Calculated properties

ZrSiC₂ (space group No. 160), uniaxial strain ε = +0.75% along [0001] / PET-MAD-S 1.6+D3(BJ) (machine-learned potential) / volume per atom: 13.3 Å3/atom
CoLuGe₂O₇ (space group No. 67) / PBE+U / maximum local spin moment: 1.960 Bohr magnetons
SnCaF₆ (space group No. 148) / DFT (PBE) / electron effective mass: 0.79 m₀
Sn₃HfSe₆S₂, atomically thin sheet, +0.75% in-plane biaxial strain / PBE0@PBE / calculated direct band gap: 1.684 eV